Computed values

ωB97X-D3(BJ) run on gaseous Se(OH)(OMe)⁺, doublet, cation of: hydroxo(methoxo)selenium finished: shortest central atom–ligand distance d(Se–O) = 1.683 Å, center-to-ligand d_max(Se–O) = 1.723 Å, angle O-Se-O = 99 degrees
ωB97X-D3(BJ) run on gaseous Se(OMe)2⁺, doublet, cation of: dimethoxoselenium finished: shortest central atom–ligand distance d(Se–O) = 1.690 Å, center-to-ligand d_max(Se–O) = 1.711 Å, angle O-Se-O = 100 degrees
ωB97X-D3(BJ) run on gaseous Se(OH)(OEt), name: ethoxo(hydroxo)selenium finished: shortest central atom–ligand distance d(Se–O) = 1.769 Å, center-to-ligand d_max(Se–O) = 1.785 Å, angle O-Se-O = 100 degrees